monoclinic AuAsTe in C2/m, No. 12, (1 0 0) surface, 11.9 Å thick
functional: PET-MAD-S 1.6 (machine-learned potential)
surface formation energy: 0.02 J m⁻²

orthorhombic Cs2AgVS4 in Fddd, No. 70, (0 1 0) surface, 10.5 Å thick
functional: r²SCAN
surface formation energy: 0.25 J m⁻²

tetragonal TiMo8 in I4/mmm, No. 139, (1 0 0) surface, 9.4 Å thick
functional: PBEsol
surface formation energy: 3.76 J m⁻²

tetragonal Cs4TeHI in I4mm, No. 107, (1 0 0) surface, 14.1 Å thick
functional: PBEsol
surface formation energy: 0.18 J m⁻²

cubic Fr2ScInCl6 in Fm-3m, No. 225, (1 1 0) surface, 15.4 Å thick
functional: HSE06
surface formation energy: 0.10 J m⁻²

Cd2HgSSe2 in P3m1, (11-20) surface, 4.3 Å film
functional: r²SCAN+SOC
remark: doubtful: it includes the strain energy of another functional's geometry
surface formation energy: 0.27 J m⁻²

tetragonal Rb2HgO2 in I4/mmm, No. 139, (1 1 0) surface, 11.6 Å thick
functional: LDA
remark: doubtful: it includes the strain energy of another functional's geometry
surface formation energy: 0.26 J m⁻²

Sc6IrCo5 in Cmmm, (010) surface, 19.7 Å film
functional: PBEsol
surface formation energy: 1.96 J m⁻²